DFT results

- RbICl (P1), at the lattice parameters of KICl: HISS calculated band gap 3.37 eV
- InLaNa₂Te₄ (P2/m): M05-2X calculated band gap 2.84 eV
- Rb2NbSeCl5 (I4mm): DFT-HSE06 calculated band gap 2.56 eV
- Rh₂WMg (P4/mmm): DFT (LDA) calculated band gap 0.00 eV